First-principles data

α-cristobalite SiO2(101) with 4.9 single silanols per nm², reaction O-Sn(NMe2)3* + OH → O-Sn(NMe2)2(NMeCH2)* + H2O (hydrogen abstraction by a radical; following O-H* + Sn(NMe2)4 → O-Sn(NMe2)3* + HNMe2; the grafted Sn is bonded to one O of the surface), 1.63 nm² cell / RPBE//r2SCAN+rVV10 (remark: not checked against measurements; depends on whether the radical takes a hydrogen bond) / transition-state energy (relative to the separated reactants): -1.01 eV / reverse barrier (from the adsorbed products): 0.34 eV